Calculated properties

Compound  Space group  Case  Theory  Remark  Surface energy [J/m²]
monoclinic SrAu$_3$Si$_2$ (100) surface  C2/m  14.6 Å slab  HSE06  doubtful: it includes the strain energy of another functional's geometry  0.83
monoclinic ScAu$_5$ (010) surface  C2/m  6.1 Å slab  HSE06  doubtful: it includes the strain energy of another functional's geometry  1.15